Relaxed structures from a DFT study of these cases:
- Br in place of one Ti atom 3.1 Å below the Si/Ti-terminated TiSi(210) surface; axes b < c < a
- Br in place of one Ti atom 5.1 Å below the Si/Ti-terminated TiSi(210) surface; axes b < c < a

They can include metastable forms, forms that only their symmetry keeps from distorting, and reference structures, such as a clean host or a free molecule. Many lattices were held, and may come from another functional. Learned potentials proposed many of the starting structures, and made any amorphous part.

A slab (1 Br, 40 Si and 39 Ti atoms), relaxed in rev-vdW-DF2 with the first 24 atoms held:
80
Lattice="10.9641 0 0 -4.5495 8.8918 0 0 0 24" pbc="T T F"
Si 2.249 3.132 5.5
Si 7.063 4.437 5.5
Si -0.026 7.578 5.5
Si 4.788 8.883 5.5
Ti 0.701 1.08 5.642
Ti 4.493 4.382 5.642
Ti -1.574 5.526 5.642
Ti 2.218 8.828 5.642
Ti 3.853 1.25 6.136
Ti 8.75 2.393 6.136
Ti 1.578 5.696 6.136
Ti 6.475 6.839 6.136
Si 6.18 2.338 6.278
Si 0.03 3.644 6.278
Si 3.905 6.785 6.278
Si -2.245 8.089 6.278
Si -0.157 1.901 7.926
Si 4.657 3.206 7.926
Si -2.432 6.347 7.926
Si 2.382 7.652 7.926
Ti 2.087 3.151 8.068
Ti 6.984 4.295 8.068
Ti -0.188 7.597 8.068
Ti 4.709 8.741 8.068
Ti 1.444 0.03 8.575
Ti 6.353 1.152 8.569
Ti -0.833 4.477 8.578
Ti 4.073 5.597 8.568
Si 3.775 1.106 8.706
Si 8.592 2.409 8.7
Si 1.492 5.562 8.7
Si 6.316 6.853 8.695
Si 8.412 0.672 10.361
Si 2.263 1.978 10.359
Si 6.133 5.123 10.36
Si -0.016 6.436 10.377
Ti -0.313 1.925 10.496
Ti 4.59 3.066 10.488
Ti -2.591 6.372 10.497
Ti 2.302 7.515 10.502
Ti 7.745 3.237 10.982
Ti 1.675 4.382 10.973
Ti 5.475 7.685 10.968
Ti -0.596 8.844 11.013
Si 6.204 1.18 11.125
Si -0.892 4.333 11.142
Si 3.917 5.646 11.13
Si -3.161 8.775 11.141
Si 3.73 3.896 12.734
Si -0.131 0.764 12.758
Si -2.417 5.216 12.76
Si 1.442 8.351 12.798
Ti 8.243 0.71 12.949
Ti 2.186 1.847 12.943
Ti 5.961 5.15 12.953
Ti -0.105 6.297 12.982
Ti 5.381 2.034 13.363
Ti -0.741 3.156 13.422
Ti 3.038 6.45 13.425
Ti -3.002 7.604 13.438
Si 1.515 4.358 13.535
Si 5.364 7.582 13.523
Si 7.654 3.144 13.562
Si -0.754 8.879 13.681
Ti 3.588 4.032 15.231
Ti -0.185 0.629 15.253
Ti -2.469 5.105 15.263
Si 3.963 8.336 15.339
Si 1.37 2.694 15.406
Si 6.163 3.846 15.367
Ti 1.357 8.435 15.361
Si -0.958 7.211 15.454
Si 4.389 1.65 15.675
Ti 0.676 5.289 15.692
Ti 5.586 6.275 15.667
Ti 7.925 1.889 15.751
Si -0.873 3.186 16.085
Si 2.965 6.328 16.124
Si -3.242 7.549 16.065
Br 6.622 0.895 17.673

A slab (1 Br, 40 Si and 39 Ti atoms), relaxed in rev-vdW-DF2 with the first 24 atoms held:
80
Lattice="10.9641 0 0 -4.5495 8.8918 0 0 0 24" pbc="T T F"
Si 2.249 3.132 5.5
Si 7.063 4.437 5.5
Si -0.026 7.578 5.5
Si 4.788 8.883 5.5
Ti 0.701 1.08 5.642
Ti 4.493 4.382 5.642
Ti -1.574 5.526 5.642
Ti 2.218 8.828 5.642
Ti 3.853 1.25 6.136
Ti 8.75 2.393 6.136
Ti 1.578 5.696 6.136
Ti 6.475 6.839 6.136
Si 6.18 2.338 6.278
Si 0.03 3.644 6.278
Si 3.905 6.785 6.278
Si -2.245 8.089 6.278
Si -0.157 1.901 7.926
Si 4.657 3.206 7.926
Si -2.432 6.347 7.926
Si 2.382 7.652 7.926
Ti 2.087 3.151 8.068
Ti 6.984 4.295 8.068
Ti -0.188 7.597 8.068
Ti 4.709 8.741 8.068
Ti 1.444 0.03 8.571
Ti 6.353 1.152 8.575
Ti -0.829 4.479 8.573
Ti 4.076 5.598 8.575
Si 3.778 1.105 8.705
Si 8.594 2.408 8.698
Si 1.497 5.561 8.699
Si 6.316 6.854 8.698
Si 8.41 0.68 10.367
Si 2.263 1.976 10.351
Si 6.136 5.126 10.365
Si -0.009 6.433 10.368
Ti -0.311 1.925 10.494
Ti 4.582 3.072 10.498
Ti -2.585 6.373 10.492
Ti 2.311 7.517 10.494
Ti 7.757 3.246 10.971
Ti 1.69 4.381 10.973
Ti 5.473 7.689 10.974
Ti -0.597 8.839 11.007
Si 6.198 1.205 11.143
Si -0.878 4.334 11.134
Si -3.158 8.773 11.139
Si 3.926 5.644 11.151
Si -2.407 5.22 12.75
Si 1.428 8.356 12.749
Si -0.128 0.763 12.752
Si 3.76 3.889 12.778
Ti 2.182 1.845 12.921
Ti 8.25 0.707 12.961
Ti 5.981 5.157 12.957
Ti -0.096 6.295 12.964
Ti 5.362 2.032 13.437
Ti -0.717 3.173 13.412
Ti 3.048 6.483 13.441
Ti -2.982 7.606 13.43
Si 7.67 3.152 13.54
Si 1.547 4.379 13.527
Si 5.375 7.596 13.538
Si 3.809 0.006 13.727
Ti -0.162 0.627 15.25
Ti 1.44 8.293 15.243
Si 1.36 2.714 15.318
Ti 3.65 3.945 15.311
Ti -2.396 5.115 15.252
Si 6.287 3.916 15.428
Si -0.91 7.225 15.464
Si 3.98 8.366 15.459
Ti 8.013 1.922 15.689
Ti 0.719 5.298 15.678
Ti 5.643 6.321 15.665
Si 5.444 1.74 15.998
Si -0.817 3.202 16.096
Si 3.028 6.288 16.124
Si -3.181 7.562 16.067
Br 3.835 2.573 17.579

A slab (1 Br, 40 Si and 39 Ti atoms), relaxed in rev-vdW-DF2 with the first 24 atoms held:
80
Lattice="10.9641 0 0 -4.5495 8.8918 0 0 0 24" pbc="T T F"
Si 2.249 3.132 5.5
Si 7.063 4.437 5.5
Si -0.026 7.578 5.5
Si 4.788 8.883 5.5
Ti 0.701 1.08 5.642
Ti 4.493 4.382 5.642
Ti -1.574 5.526 5.642
Ti 2.218 8.828 5.642
Ti 3.853 1.25 6.136
Ti 8.75 2.393 6.136
Ti 1.578 5.696 6.136
Ti 6.475 6.839 6.136
Si 6.18 2.338 6.278
Si 0.03 3.644 6.278
Si 3.905 6.785 6.278
Si -2.245 8.089 6.278
Si -0.157 1.901 7.926
Si 4.657 3.206 7.926
Si -2.432 6.347 7.926
Si 2.382 7.652 7.926
Ti 2.087 3.151 8.068
Ti 6.984 4.295 8.068
Ti -0.188 7.597 8.068
Ti 4.709 8.741 8.068
Ti 1.443 0.029 8.575
Ti 6.353 1.151 8.569
Ti -0.833 4.476 8.572
Ti 4.077 5.599 8.575
Si 3.771 1.116 8.694
Si 8.594 2.406 8.699
Si 1.497 5.554 8.697
Si 6.315 6.858 8.705
Si 8.414 0.674 10.366
Si 2.264 1.979 10.364
Si 6.13 5.12 10.355
Si -0.009 6.423 10.362
Ti -0.31 1.921 10.498
Ti 4.573 3.076 10.508
Ti -2.588 6.364 10.491
Ti 2.327 7.497 10.492
Ti 7.751 3.248 10.971
Ti 1.678 4.383 10.972
Ti 5.469 7.675 11
Ti -0.592 8.837 10.963
Si 6.202 1.204 11.128
Si -0.884 4.327 11.135
Si -3.164 8.768 11.139
Si 3.927 5.603 11.165
Si 1.469 8.33 12.725
Si -0.139 0.755 12.76
Si -2.404 5.227 12.76
Ti 2.196 1.826 12.927
Si 3.776 3.909 12.909
Ti 5.985 5.168 12.933
Ti -0.081 6.276 12.944
Ti 8.244 0.705 12.966
Ti 5.372 1.986 13.432
Ti -0.708 3.174 13.432
Ti 3.076 6.486 13.432
Ti -2.993 7.614 13.44
Si 7.662 3.163 13.53
Si -0.731 8.814 13.524
Si 1.57 4.392 13.563
Si 5.393 7.57 13.615
Ti 1.36 8.386 15.224
Ti -0.195 0.674 15.266
Si 6.151 3.9 15.287
Ti -2.431 5.082 15.268
Si 1.342 2.794 15.37
Si -0.941 7.2 15.423
Si 3.931 8.413 15.439
Ti 2.981 0.862 15.667
Ti 7.893 1.944 15.697
Ti 0.681 5.314 15.697
Si 2.953 6.368 16.04
Ti 5.631 6.384 15.953
Si 5.346 1.829 16.096
Si -0.888 3.192 16.094
Si -3.153 7.729 16.094
Br 5.573 5.782 18.287

A slab (1 Br, 40 Si and 39 Ti atoms), relaxed in rev-vdW-DF2 with the first 24 atoms held:
80
Lattice="10.9641 0 0 -4.5495 8.8918 0 0 0 24" pbc="T T F"
Si 2.249 3.132 5.5
Si 7.063 4.437 5.5
Si -0.026 7.578 5.5
Si 4.788 8.883 5.5
Ti 0.701 1.08 5.642
Ti 4.493 4.382 5.642
Ti -1.574 5.526 5.642
Ti 2.218 8.828 5.642
Ti 3.853 1.25 6.136
Ti 8.75 2.393 6.136
Ti 1.578 5.696 6.136
Ti 6.475 6.839 6.136
Si 6.18 2.338 6.278
Si 0.03 3.644 6.278
Si 3.905 6.785 6.278
Si -2.245 8.089 6.278
Si -0.157 1.901 7.926
Si 4.657 3.206 7.926
Si -2.432 6.347 7.926
Si 2.382 7.652 7.926
Ti 2.087 3.151 8.068
Ti 6.984 4.295 8.068
Ti -0.188 7.597 8.068
Ti 4.709 8.741 8.068
Ti 1.443 0.029 8.573
Ti 6.352 1.153 8.57
Ti -0.832 4.48 8.571
Ti 4.075 5.599 8.574
Si 3.775 1.111 8.702
Si 8.594 2.408 8.697
Si 1.496 5.557 8.7
Si 6.316 6.852 8.698
Si 8.41 0.677 10.36
Si 2.265 1.981 10.358
Si 6.135 5.121 10.358
Si -0.009 6.431 10.369
Ti -0.309 1.926 10.491
Ti 4.573 3.077 10.51
Ti -2.587 6.369 10.491
Ti 2.323 7.501 10.504
Ti 7.758 3.248 10.97
Ti 1.682 4.382 10.97
Ti 5.469 7.681 10.974
Ti -0.599 8.843 10.993
Si 6.199 1.207 11.136
Si -0.878 4.331 11.134
Si -3.163 8.771 11.134
Si 3.93 5.606 11.163
Si -0.132 0.768 12.748
Si 1.449 8.35 12.744
Si -2.398 5.223 12.757
Ti 8.246 0.712 12.946
Ti 2.197 1.833 12.914
Si 3.779 3.917 12.908
Ti 5.994 5.169 12.94
Ti -0.082 6.289 12.966
Ti 5.375 2 13.442
Ti -0.699 3.173 13.422
Ti 3.061 6.499 13.423
Ti -2.997 7.613 13.433
Si 7.672 3.155 13.529
Si 5.374 7.592 13.532
Si 1.572 4.394 13.559
Si -0.745 8.846 13.619
Ti -0.182 0.628 15.245
Ti 1.381 8.326 15.247
Si 1.365 2.778 15.342
Si 6.175 3.883 15.318
Ti -2.409 5.059 15.265
Si 3.939 8.386 15.431
Si -0.927 7.181 15.452
Ti 7.933 1.929 15.69
Ti 0.705 5.308 15.701
Ti 5.65 6.386 15.69
Ti 2.975 0.845 15.972
Si 5.424 1.763 16.059
Si -0.845 3.169 16.088
Si 3.056 6.288 16.069
Si -3.173 7.607 16.097
Br 2.786 1.319 18.323

A slab (1 Br, 40 Si and 39 Ti atoms), relaxed in rev-vdW-DF2 with the first 24 atoms held:
80
Lattice="10.9641 0 0 -4.5495 8.8918 0 0 0 24" pbc="T T F"
Si 2.249 3.132 5.5
Si 7.063 4.437 5.5
Si -0.026 7.578 5.5
Si 4.788 8.883 5.5
Ti 0.701 1.08 5.642
Ti 4.493 4.382 5.642
Ti -1.574 5.526 5.642
Ti 2.218 8.828 5.642
Ti 3.853 1.25 6.136
Ti 8.75 2.393 6.136
Ti 1.578 5.696 6.136
Ti 6.475 6.839 6.136
Si 6.18 2.338 6.278
Si 0.03 3.644 6.278
Si 3.905 6.785 6.278
Si -2.245 8.089 6.278
Si -0.157 1.901 7.926
Si 4.657 3.206 7.926
Si -2.432 6.347 7.926
Si 2.382 7.652 7.926
Ti 2.087 3.151 8.068
Ti 6.984 4.295 8.068
Ti -0.188 7.597 8.068
Ti 4.709 8.741 8.068
Ti 6.346 1.143 8.548
Ti 1.441 0.032 8.587
Ti -0.837 4.468 8.586
Ti 4.079 5.597 8.584
Si 3.764 1.113 8.683
Si 8.59 2.384 8.72
Si 1.492 5.554 8.696
Si 6.319 6.856 8.7
Si 2.27 1.987 10.371
Si 6.144 5.126 10.369
Si -0.008 6.424 10.375
Ti 2.331 7.499 10.438
Si 8.44 0.693 10.47
Ti -0.298 1.934 10.494
Ti 4.587 3.069 10.485
Ti -2.579 6.386 10.501
Ti 7.754 3.264 11.002
Ti 1.706 4.396 10.987
Ti 5.522 7.681 10.982
Ti -0.602 8.847 10.95
Si 6.208 1.2 11.095
Si -0.875 4.325 11.154
Si 3.941 5.658 11.162
Si -3.153 8.801 11.17
Si 1.333 8.197 12.595
Si -0.188 0.797 12.78
Si 3.807 3.873 12.771
Si -2.406 5.269 12.772
Ti 2.23 1.831 12.973
Ti 6.007 5.176 12.973
Ti -0.103 6.224 13.005
Ti 5.454 1.99 13.444
Ti -0.661 3.235 13.479
Ti 3.119 6.487 13.459
Ti -2.937 7.631 13.461
Si 7.708 3.273 13.61
Si 1.612 4.373 13.566
Si 5.484 7.59 13.562
Si -0.698 8.822 13.552
Br 7.78 0.485 13.825
Ti -0.143 0.641 15.342
Ti 3.665 3.958 15.283
Ti -2.413 5.139 15.311
Ti 1.395 8.36 15.292
Si 1.375 2.76 15.461
Si 6.244 3.988 15.498
Si -0.888 7.208 15.463
Ti 3.008 0.859 15.698
Ti 0.725 5.297 15.712
Ti 5.64 6.452 15.725
Ti 7.938 1.949 15.805
Si 5.3 1.886 16.137
Si -0.869 3.236 16.14
Si 3.024 6.331 16.13
Si -3.119 7.664 16.131
Si 4.113 8.405 16.396

A slab (1 Br, 40 Si and 39 Ti atoms), relaxed in rev-vdW-DF2 with the first 24 atoms held:
80
Lattice="10.9641 0 0 -4.5495 8.8918 0 0 0 24" pbc="T T F"
Si 2.249 3.132 5.5
Si 7.063 4.437 5.5
Si -0.026 7.578 5.5
Si 4.788 8.883 5.5
Ti 0.701 1.08 5.642
Ti 4.493 4.382 5.642
Ti -1.574 5.526 5.642
Ti 2.218 8.828 5.642
Ti 3.853 1.25 6.136
Ti 8.75 2.393 6.136
Ti 1.578 5.696 6.136
Ti 6.475 6.839 6.136
Si 6.18 2.338 6.278
Si 0.03 3.644 6.278
Si 3.905 6.785 6.278
Si -2.245 8.089 6.278
Si -0.157 1.901 7.926
Si 4.657 3.206 7.926
Si -2.432 6.347 7.926
Si 2.382 7.652 7.926
Ti 2.087 3.151 8.068
Ti 6.984 4.295 8.068
Ti -0.188 7.597 8.068
Ti 4.709 8.741 8.068
Ti 1.447 0.035 8.556
Ti 6.348 1.149 8.583
Ti -0.835 4.467 8.584
Ti 4.073 5.602 8.578
Si 3.776 1.113 8.691
Si 8.592 2.387 8.717
Si 1.492 5.561 8.699
Si 6.318 6.853 8.69
Si 8.432 0.701 10.449
Si 2.285 1.978 10.363
Si 6.11 5.131 10.359
Si -0.015 6.413 10.376
Ti -0.28 1.912 10.47
Ti 4.585 3.066 10.495
Ti -2.588 6.335 10.484
Ti 2.29 7.522 10.495
Ti 7.72 3.278 10.98
Ti 1.676 4.386 10.971
Ti 5.522 7.69 10.961
Ti -0.54 8.837 10.962
Si -3.073 8.737 11.097
Si 6.229 1.216 11.193
Si -0.899 4.301 11.154
Si 3.899 5.674 11.157
Si -0.005 0.696 12.657
Si 3.721 3.901 12.754
Si -2.436 5.24 12.762
Si 1.54 8.361 12.836
Ti 2.231 1.805 12.949
Ti 5.921 5.2 12.948
Ti -0.107 6.256 12.965
Ti -0.809 3.118 13.44
Ti -3.005 7.608 13.449
Ti 5.281 2.031 13.466
Si 1.49 4.309 13.537
Ti 3.022 6.39 13.495
Si 5.383 7.57 13.516
Si -0.712 8.769 13.545
Si 7.467 3.343 13.616
Br 8.624 1.032 13.739
Ti -0.287 0.595 15.284
Ti 3.531 3.918 15.278
Ti -2.532 5.11 15.294
Si 1.24 2.704 15.43
Ti 1.283 8.359 15.372
Si -0.99 7.175 15.457
Si 6.091 4.002 15.55
Ti 2.906 0.824 15.667
Ti 0.605 5.244 15.674
Ti 5.504 6.459 15.694
Ti 7.75 1.965 15.795
Si 5.168 1.875 16.123
Si -0.99 3.213 16.148
Si -3.229 7.634 16.11
Si 2.88 6.243 16.175
Si 3.84 8.352 16.185

A slab (1 Br, 40 Si and 39 Ti atoms), relaxed in rev-vdW-DF2 with the first 24 atoms held:
80
Lattice="10.9641 0 0 -4.5495 8.8918 0 0 0 24" pbc="T T F"
Si 2.249 3.132 5.5
Si 7.063 4.437 5.5
Si -0.026 7.578 5.5
Si 4.788 8.883 5.5
Ti 0.701 1.08 5.642
Ti 4.493 4.382 5.642
Ti -1.574 5.526 5.642
Ti 2.218 8.828 5.642
Ti 3.853 1.25 6.136
Ti 8.75 2.393 6.136
Ti 1.578 5.696 6.136
Ti 6.475 6.839 6.136
Si 6.18 2.338 6.278
Si 0.03 3.644 6.278
Si 3.905 6.785 6.278
Si -2.245 8.089 6.278
Si -0.157 1.901 7.926
Si 4.657 3.206 7.926
Si -2.432 6.347 7.926
Si 2.382 7.652 7.926
Ti 2.087 3.151 8.068
Ti 6.984 4.295 8.068
Ti -0.188 7.597 8.068
Ti 4.709 8.741 8.068
Ti 1.48 0.036 8.568
Ti 6.323 1.164 8.568
Si 8.599 2.476 8.649
Ti -0.823 4.489 8.588
Ti 4.05 5.556 8.552
Si 3.765 1.122 8.71
Si 1.492 5.557 8.714
Si 6.37 6.83 8.681
Si 8.111 1.011 10.325
Si 2.23 1.956 10.384
Si 6.085 5.163 10.377
Si -0.014 6.42 10.383
Ti -0.37 1.872 10.519
Ti 4.525 3.096 10.49
Ti -2.591 6.374 10.489
Ti 2.331 7.547 10.51
Br 4.947 8.095 10.582
Ti 7.687 3.321 10.99
Ti 1.65 4.364 11.007
Ti -0.617 8.829 10.995
Si 6.051 1.25 11.22
Si -0.913 4.315 11.16
Si 3.89 5.606 11.206
Si -3.188 8.761 11.171
Si 3.728 3.864 12.798
Si -2.435 5.253 12.778
Si 1.484 8.319 12.794
Si -0.116 0.804 12.863
Ti 8.216 0.75 12.993
Ti 2.2 1.823 13.012
Ti 5.928 5.162 13
Ti -0.084 6.268 12.981
Ti 5.321 2.014 13.516
Ti -0.751 3.175 13.476
Ti 3.053 6.436 13.521
Ti -3.011 7.623 13.497
Si 7.62 3.183 13.57
Si 1.53 4.347 13.584
Si 5.336 7.617 13.569
Si -0.729 8.793 13.576
Ti 3.613 3.946 15.313
Ti -2.465 5.103 15.291
Ti 1.338 8.381 15.303
Ti -0.185 0.665 15.358
Si 1.335 2.756 15.512
Si 6.196 3.944 15.478
Si -0.946 7.189 15.48
Si 3.926 8.386 15.479
Ti 2.967 0.843 15.725
Ti 7.892 1.932 15.715
Ti 0.693 5.297 15.738
Ti 5.615 6.381 15.745
Si -0.915 3.216 16.149
Si 5.265 1.857 16.167
Si 2.986 6.307 16.179
Si -3.185 7.652 16.159

A slab (1 Br, 40 Si and 39 Ti atoms), relaxed in rev-vdW-DF2 with the first 24 atoms held:
80
Lattice="10.9641 0 0 -4.5495 8.8918 0 0 0 24" pbc="T T F"
Si 2.249 3.132 5.5
Si 7.063 4.437 5.5
Si -0.026 7.578 5.5
Si 4.788 8.883 5.5
Ti 0.701 1.08 5.642
Ti 4.493 4.382 5.642
Ti -1.574 5.526 5.642
Ti 2.218 8.828 5.642
Ti 3.853 1.25 6.136
Ti 8.75 2.393 6.136
Ti 1.578 5.696 6.136
Ti 6.475 6.839 6.136
Si 6.18 2.338 6.278
Si 0.03 3.644 6.278
Si 3.905 6.785 6.278
Si -2.245 8.089 6.278
Si -0.157 1.901 7.926
Si 4.657 3.206 7.926
Si -2.432 6.347 7.926
Si 2.382 7.652 7.926
Ti 2.087 3.151 8.068
Ti 6.984 4.295 8.068
Ti -0.188 7.597 8.068
Ti 4.709 8.741 8.068
Ti 1.467 0.057 8.581
Ti 6.356 1.154 8.586
Ti -0.844 4.475 8.59
Ti 4.073 5.595 8.589
Si 3.788 1.123 8.703
Si 8.589 2.391 8.743
Si 1.482 5.562 8.706
Si 6.317 6.874 8.7
Si 6.089 4.975 10.267
Si 8.498 0.601 10.445
Si 2.295 2.075 10.366
Si -0.038 6.453 10.378
Ti -0.297 1.987 10.523
Ti 4.582 3.054 10.523
Ti -2.604 6.394 10.477
Ti 2.262 7.528 10.506
Ti 7.743 3.261 11.013
Ti 1.631 4.414 11.002
Ti -0.571 8.882 10.992
Si 1.447 0.097 11.138
Si 6.235 1.211 11.159
Si -0.918 4.364 11.17
Si 3.86 5.652 11.173
Br 6.166 7.212 11.61
Si -0.209 0.923 12.838
Si 3.684 3.9 12.779
Si -2.438 5.249 12.803
Si 1.457 8.355 12.797
Ti 2.149 1.854 13.015
Ti 5.88 5.144 13.044
Ti -0.121 6.314 12.981
Ti 8.186 0.791 13.051
Ti 5.302 2.034 13.453
Ti -0.788 3.26 13.51
Ti 2.992 6.461 13.526
Ti -3.06 7.654 13.504
Si 7.585 3.208 13.602
Si 1.496 4.376 13.582
Si -0.76 8.821 13.569
Si 5.142 7.783 13.833
Ti 3.561 3.964 15.3
Ti -2.537 5.145 15.313
Ti 1.282 8.402 15.32
Ti -0.241 0.709 15.353
Si 1.277 2.794 15.51
Si 6.142 3.964 15.516
Si -0.998 7.219 15.484
Ti 2.906 0.869 15.71
Ti 0.644 5.328 15.727
Si 3.848 8.453 15.749
Ti 7.834 1.987 15.762
Ti 5.557 6.389 15.777
Si 5.2 1.877 16.133
Si -0.964 3.266 16.171
Si 2.933 6.309 16.205
Si -3.234 7.689 16.167
